{"compound": "clean wurtzite ZnO(10-10)", "system": "N atom (in C2H6N; bonded to 2 C, and to 2 Zn of the surface) of the adsorbed product of the step SiH(NMe2)3 → SiH(NMe2)2* + NMe2*, surface coverage 0.75 nm⁻²", "method": "r2SCAN+rVV10", "remark": "the product may have lower forms", "N-C bond distance [Å]": 1.46, "distance from N to the nearest surface Zn atom [Å]": 2.05, "length of the longest bond from nitrogen to surface zinc [Å]": 2.07, "Δz above the uppermost heavy atom of the adsorbate-free surface [Å]": 1.6}